First-principles data

## Fe5Ga3 in I4/mmm, tetragonal, (110) facet
r2SCAN meta-GGA results
γ_surf: 1.74 J m⁻²

## YPtGe in Pnma
r2SCAN meta-GGA results
shear modulus of elasticity: 61 GPa
Young's modulus (Y): 158 GPa

## Ga2Ge7 in P63/mmc, hexagonal
r2SCAN meta-GGA results
crystal density: 5.31 g cm⁻³
formation energy ΔEcp relative to the most competing phases: 180 meV/atom
energy of cohesion: 3.47 eV atom⁻¹
density of states at the Fermi level: 0.24 per eV per atom

## Li2RuWO6 in P1, triclinic
r2SCAN+U results
calculated energy gap: 1.19 eV

## CdPo in P42/mnm
r2SCAN meta-GGA results
formation energy: -0.32 eV atom⁻¹

## Y2Rh3AuHg2 in Pmmm, orthorhombic
r2SCAN+rVV10 results
formation energy: -0.61 eV atom⁻¹

## alpha-beryllium chloride in Ibam, orthorhombic
r2SCAN meta-GGA results
crystal density: 1.87 g cm⁻³
formation energy ΔEcp relative to the most competing phases: 9 meV/atom
energy of cohesion: 3.77 eV atom⁻¹
observed: density = 1.9 g/cm³ (orthorhombic); BeCl2 (phase not stated): cohesive energy = 258.9 kcal/mol

## MgV3O8 in P21/c, monoclinic
r2SCAN+U results
average volume per atom: 12.4 Å³/atom